Q: What does r2SCAN give for K$_8$In$_{11}$ [R$\bar{3}$c, no. 167]?
A: The energy of formation is -0.3 eV per atom.

Q: What does r2SCAN+rVV10 give for C4H5ClN2O4 [P21/c]?
A: The energy of formation is -0.1 eV per atom.

Q: What does r2SCAN give for ScNi$_2$Ge$_2$ [P4/nmm, no. 129]?
A: The energy of formation is -0.6 eV per atom.

Task: estimate the r2SCAN+rVV10 result for KLiYCl5 [C2/c].
Answer: energy of formation -2.5 eV per atom